Computed values

formula; space group; system; measured; functional; remark; result
ZrSSe; P-6m2; I at the Se position, on 1 of 8 sublattice sites; -; SevenNet-0 (machine-learned potential); doubtful: it includes the strain energy of another functional's geometry; substitutional energy 0.08 eV
lanthanum borate(010); Pnma; 7.6-Å-thick slab; -; PBE+D3; -; ionisation energy 6.14 eV
CuPt-ordered GaAlAs2; R3m; (11-20) surface, 4.1 Å film; -; MS2; -; electron affinity 3.68 eV
ordered Ta0.5Nb0.5N; Imm2; neutral Ta vacancy, cell size N_atoms = 32; -; LDA; -; average DOS within approximately ±0.4 eV of the Fermi level 0.222 states/eV per atom
CsGaS2-mC16; C2/c; -; -; PBEsol; -; E_form -1.08 eV per atom
Sn2SiGe3(11-20); P3m1; 6.4-Å-thick slab passivated with hydrogen; -; PBE; -; "distance between the slab's top and bottom atomic planes, not counting H 4.378 Å; shortest distance between non-H atoms 2.437 Å"
wurtzite InN; P63mc; (11-20) surface, 7.1 Å film; InN (P63mc): electron affinity 5.8 eV (approximate); vdW-DF-cx; -; electron affinity 4.71 eV
A15 Nb3Sn; Pm-3n; neutral Nb vacancy, 32-atom cell; -; PBEsol; -; average DOS within approximately ±0.4 eV of the Fermi level 1.057 states/eV per atom
Sn3TiS4Te4; R3m; -; -; PET-OMat-S (machine-learned potential); -; cell volume per atom 28.9 A^3/atom
TaMn; Cmmm; (100) surface, 11.1 Å film; -; PBE; -; surface energy σ 2.27 J m⁻²
In3P2As; C2221; -; -; PBE; -; cell volume per atom 27.4 A^3/atom
bronze-phase titanium dioxide(001); -; 12.5-Å-thick slab; bulk TiO2 (anatase, I41/amd): smallest direct gap 3.5 eV; HSE06; -; calculated minimum direct energy gap 4.354 eV
ordered Si1.5Ge0.5C; Imm2; -; -; SevenNet-l3i5 (machine-learned potential); -; bulk elastic modulus 118 GPa
NaO3Br(001); P2_13; 6.7-Å-thick slab; -; r2SCAN; -; separation of the film's two opposite outermost atomic planes 6.023 Å
NiFeB2(100); Pmn2_1; 9.2-Å-thick slab; -; RPBE; doubtful: it includes the strain energy of another functional's geometry; surface energy σ 2.72 J m⁻²
CsCl-type GaIr; -; neutral Ga-on-Ir antisite defect, cell size N_atoms = 32; -; mBJ; -; calculated electronic gap between occupied and empty levels 0.000 eV
ordered SnPb3Se2.5TeS0.5; Pm; -; -; PBEsol; -; E_form -0.45 eV per atom
normal spinel magnesium aluminate; -; neutral Al vacancy, 28-site supercell, all Δμ = 0 relative to the elemental phases; -; r2SCAN; -; formation enthalpy 12.79 eV
ordered Cd0.75Zn0.25Te0.5S0.5; Cmm2; -; -; PBEsol; -; E_form -0.48 eV per atom
AlScGaInO6; Cm; -; -; LDA; -; E_form -2.64 eV per atom
cadmium tetraphosphide(010); P2_1/c; 5.1-Å-thick slab; -; HSE06; doubtful: the cells may differ in a second way, such as a distortion that only some of them made, so their differences needn't come from the stated change; electron affinity 4.72 eV
Tl9ScYLa; P3m1; -; -; LAK; doubtful: it includes the strain energy of another functional's geometry; E_form 0.01 eV per atom
cobalt diarsenide(010); P2_1/c; 5.8-Å-thick slab; -; r2SCAN+rVV10; -; electron affinity 4.75 eV
B2NP(11-20); R3m; 8.6-Å-thick slab; -; LDA; -; electron affinity 4.89 eV